First-principles data

Formula  System  Theory  Remark  Result
a-InGaZnO (In:Ga:Zn = 2:1:1)  O atom (bonded to 1 In, 1 Ga and 1 Zn; 3.40 Å from the defect) at interstitial H (charge -1; as H on metal; nearest metals Zn at 1.6 Å, In at 2.0 Å, In at 2.4 Å, Zn at 2.8 Å and Ga at 3.7 Å)  r2SCAN  such values missed their lab check; a learned potential made the glass; usually not the lowest form at this charge; includes a lasting rearrangement of the glass  electric quadrupole coupling constant C_Q of the O-17 nucleus 6.19 MHz; ηQ 0.34
low-density a-InGaZnO4 (ρ = 5.24 g/cm³)  O atom (bonded to 1 In, 2 Ga and 1 Zn; 3.37 Å from the defect) at an O vacancy holding one H (charge +1; as H on metal; the missing O was bonded to 2 In and 2 Zn; nearest metals Zn at 1.7 Å, In at 2.3 Å, Zn at 2.4 Å, In at 2.8 Å and Zn at 4.3 Å)  r2SCAN  such values missed their lab check; a learned potential made the glass; includes a lasting rearrangement of the glass  electric quadrupole coupling constant C_Q of the O-17 nucleus -0.83 MHz; ηQ 0.67
non-crystalline In2O3  O atom (bonded to 3 In; 3.09 Å from the defect) at an O vacancy holding two H (charge 0; as two H on metals; the missing O was bonded to 4 In; nearest metals In at 2.0 Å, In at 2.1 Å, In at 2.9 Å, In at 3.2 Å and In at 3.6 Å)  LAK on r2SCAN geometries  such values missed their lab check; a learned potential made the glass; the structure isn't a minimum in HSE06  electric quadrupole coupling constant C_Q of the O-17 nucleus 4.72 MHz
a-InGaZnO (In:Ga:Zn = 3:1:1)  O atom (bonded to 2 In and 2 Ga at 1.84 to 2.51 Å), pristine, quenched model 4  r2SCAN  such values missed their lab check; a learned potential made the glass  electric quadrupole coupling constant C_Q of the O-17 nucleus 3.13 MHz; ηQ 0.85
non-crystalline Ga2O3  O atom (bonded to 3 Ga; 3.88 Å from the defect) at interstitial H (charge +1; as a hydroxyl; nearest metals Ga at 2.4 Å, Ga at 2.5 Å, Ga at 2.6 Å, Ga at 2.7 Å and Ga at 3.2 Å)  HSE06 on r2SCAN geometries  such values missed their lab check; a learned potential made the glass  electric quadrupole coupling constant C_Q of the O-17 nucleus 5.93 MHz
a-InGaZnO (In:Ga:Zn = 1:1:2)  O atom (bonded to 1 Ga and 3 Zn at 1.87 to 2.38 Å), pristine, quenched model 5  r2SCAN with semicore states  such values missed their lab check; a learned potential made the glass  electric quadrupole coupling constant C_Q of the O-17 nucleus 3.61 MHz
a-InGaZnO (In:Ga:Zn = 1:4:1)  O atom (bonded to 2 Ga and 1 Zn at 1.82 to 2.01 Å), pristine, quenched model 2  r2SCAN  such values missed their lab check; a learned potential made the glass  electric quadrupole coupling constant C_Q of the O-17 nucleus 4.93 MHz; ηQ 0.37
amorphous In-Ga-Zn oxide (In:Ga:Zn = 1:3:2)  O atom (bonded to 1 In, 1 Ga and 1 Zn at 1.84 to 2.09 Å), defect-free, quenched sample 4  r2SCAN  such values missed their lab check; a learned potential made the glass  electric quadrupole coupling constant C_Q of the O-17 nucleus 4.96 MHz; ηQ 0.29
a-InGaZnO (In:Ga:Zn = 4:2:3)  O atom (bonded to 2 In and 2 Zn; 3.90 Å from the defect) at interstitial H (charge +1; as a hydroxyl; nearest metals Zn at 2.3 Å, Zn at 2.4 Å, Zn at 2.4 Å, In at 2.5 Å and Ga at 3.0 Å)  LAK on r2SCAN geometries  such values missed their lab check; a learned potential made the glass  electric quadrupole coupling constant C_Q of the O-17 nucleus 3.02 MHz
a-InGaZnO (In:Ga:Zn = 2:3:1)  O atom (bonded to 1 In, 1 Ga and 2 Zn; 3.34 Å from the defect) at an O vacancy (charge 0; the missing O was bonded to 1 In and 3 Ga; nearest metals In at 1.8 Å, Ga at 2.0 Å, Ga at 2.3 Å, Ga at 2.3 Å and Zn at 3.5 Å)  HSE06 on r2SCAN geometries  such values missed their lab check; a learned potential made the glass; the sign means little, as η is near 1  electric quadrupole coupling constant C_Q of the O-17 nucleus 3.74 MHz
a-InGaZnO (In:Ga:Zn = 3:1:2)  O atom (bonded to 2 In and 1 Ga at 1.85 to 2.20 Å), pristine, quenched model 1  LAK on r2SCAN geometries  such values missed their lab check; a learned potential made the glass  electric quadrupole coupling constant C_Q of the O-17 nucleus 4.02 MHz
indium zinc oxide (amorphous, 2 In per 1 Zn)  O atom (bonded to 2 In and 2 Zn at 2.03 to 2.10 Å), pristine, quenched model 1  LAK on r2SCAN geometries  such values missed their lab check; a learned potential made the glass  electric quadrupole coupling constant C_Q of the O-17 nucleus 2.50 MHz
amorphous In-Ga-Zn oxide (In:Ga:Zn = 2:1:3)  O atom (bonded to 3 In and 1 Zn; 3.60 Å from the defect) at interstitial H (charge -1; as H on metal; nearest metals Zn at 1.6 Å, Zn at 1.7 Å, In at 2.9 Å, In at 3.1 Å and Zn at 3.3 Å)  HSE06 on r2SCAN geometries  such values missed their lab check; a learned potential made the glass; usually not the lowest form at this charge  electric quadrupole coupling constant C_Q of the O-17 nucleus 3.39 MHz
gallium zinc oxide (amorphous, 1 Ga per 2 Zn)  O atom (bonded to 1 Ga and 3 Zn; 2.58 Å from the defect) at an O vacancy holding two H (charge 0; as two H on metals; the missing O was bonded to 1 Ga and 3 Zn; nearest metals Zn at 1.6 Å, Ga at 1.9 Å, Zn at 1.9 Å, Zn at 3.0 Å and Zn at 3.2 Å)  r2SCAN  such values missed their lab check; a learned potential made the glass  electric quadrupole coupling constant C_Q of the O-17 nucleus -2.36 MHz; ηQ 0.57
amorphous In-Ga-Zn oxide (In:Ga:Zn = 5:1:6)  O atom (bonded to 1 In, 1 Ga and 2 Zn; 2.85 Å from the defect) at interstitial H (charge +1; as a hydroxyl; nearest metals Zn at 2.6 Å, Ga at 2.7 Å, Zn at 2.8 Å, Zn at 2.8 Å and In at 2.9 Å)  LAK on r2SCAN geometries  such values missed their lab check; a learned potential made the glass  electric quadrupole coupling constant C_Q of the O-17 nucleus 2.08 MHz
indium gallium oxide (amorphous, 1 In per 2 Ga)  O atom (bonded to 2 In and 2 Ga; 3.32 Å from the defect) at an O vacancy (charge 0; the missing O was bonded to 2 In and 1 Ga; nearest metals Ga at 1.6 Å, In at 1.9 Å, In at 2.4 Å, Ga at 3.0 Å and Ga at 3.4 Å)  HSE06 on r2SCAN geometries  such values missed their lab check; a learned potential made the glass  electric quadrupole coupling constant C_Q of the O-17 nucleus 2.48 MHz
a-InGaZnO (In:Ga:Zn = 1:1:4)  O atom (bonded to 1 Ga and 2 Zn; 2.92 Å from the defect) at interstitial H (charge -1; as H on metal; nearest metals Zn at 1.7 Å, In at 1.8 Å, Zn at 2.6 Å, Ga at 3.2 Å and Zn at 3.2 Å)  r2SCAN  such values missed their lab check; a learned potential made the glass; usually not the lowest form at this charge  electric quadrupole coupling constant C_Q of the O-17 nucleus 5.20 MHz; ηQ 0.65
amorphous In-Ga-Zn oxide (In:Ga:Zn = 2:2:1)  O atom (bonded to 1 In and 2 Ga at 1.85 to 2.28 Å), defect-free, quenched sample 7  HSE06 on r2SCAN geometries  such values missed their lab check; a learned potential made the glass  electric quadrupole coupling constant C_Q of the O-17 nucleus 6.15 MHz
indium gallium oxide (amorphous, 1 In per 1 Ga)  O atom (bonded to 3 In at 2.06 to 2.19 Å), pristine, quenched model 1  LAK on r2SCAN geometries  such values missed their lab check; a learned potential made the glass  electric quadrupole coupling constant C_Q of the O-17 nucleus 4.30 MHz
amorphous In-Ga-Zn oxide (In:Ga:Zn = 1:3:6)  O atom (bonded to 2 In and 2 Zn; 3.76 Å from the defect) at an O vacancy holding two H (charge 0; as two H on metals; the missing O was bonded to 1 In, 1 Ga and 2 Zn; nearest metals Ga at 1.8 Å, Zn at 1.8 Å, Zn at 2.5 Å, In at 2.9 Å and Zn at 3.5 Å)  r2SCAN  such values missed their lab check; a learned potential made the glass; includes a lasting rearrangement of the glass  electric quadrupole coupling constant C_Q of the O-17 nucleus 2.28 MHz; ηQ 0.85
indium zinc oxide (amorphous, 1 In per 5 Zn)  O atom (neighbours Zn at 1.99 Å (which has 4 O), Zn at 2.01 Å (3 O), Zn at 2.05 Å (4 O), In at 2.12 Å (5 O); 2.96 Å from the defect) at an O vacancy holding one H (charge -1; as H on metal; the missing O was bonded to 4 Zn; nearest metals Zn at 1.8 Å, Zn at 1.9 Å, Zn at 2.1 Å, Zn at 2.7 Å and Zn at 3.1 Å)  LAK on r2SCAN geometries  such values missed their lab check; a learned potential made the glass; it may ionize in a larger cell; metals trap two of the electrons, and in HSE06 such forms are almost never as stable as charge +1; the sign means little, as η is near 1  electric quadrupole coupling constant C_Q of the O-17 nucleus -0.90 MHz; ηQ 0.89
indium zinc oxide (amorphous, 1 In per 3 Zn)  O atom (bonded to 1 In and 3 Zn; 2.94 Å from the defect) at an O vacancy (charge 0; the missing O was bonded to 1 In and 3 Zn; nearest metals Zn at 1.8 Å, Zn at 1.8 Å, Zn at 1.8 Å, In at 2.2 Å and Zn at 3.1 Å)  LAK on r2SCAN geometries  such values missed their lab check; a learned potential made the glass; includes a lasting rearrangement of the glass  electric quadrupole coupling constant C_Q of the O-17 nucleus -1.65 MHz
amorphous In-Ga-Zn oxide (In:Ga:Zn = 2:1:2)  O atom (bonded to 1 In, 1 Ga and 2 Zn at 1.87 to 2.21 Å), defect-free, quenched sample 2  r2SCAN  such values missed their lab check; a learned potential made the glass  electric quadrupole coupling constant C_Q of the O-17 nucleus 2.68 MHz; ηQ 0.85